DFT results

tetragonal Co₂AgAl (P4/mmm) / DFT-PBEsol / formation energy 0.0 eV/atom
orthorhombic MgCd₂Al (Cmcm) / DFT-PBEsol / density 5.726 g/cm³